Calculated properties

HSE06 (partly with r2SCAN force constants) + T-matrix and Boltzmann transport gives P on Te's site in ZnTe (F-43m) (charge -1, no free-carrier scattering, 1e20 defects/cm³, 300 K, relaxation-time approximation) (remark: the same calculation in r2SCAN missed its lab check on dopants that give free carriers; the defect's scattering is probably a little low) a phonon frequency f_50 at 50% of the accumulated κ_ph of 0.92 THz and a mean free path below which phonons carry 50% of the heat of 420 nm.